Simulation summary

DFT-PBEsol gives Sn4HgPbS2Te4 (Cm) a mean distance from the Hg site to its first shell of neighbours of 2.545 Å.
DFT-r2SCAN gives Sr2Hg4AlInSi2 (C2) a mean distance from the Hg site to its first shell of neighbours of 2.817 Å.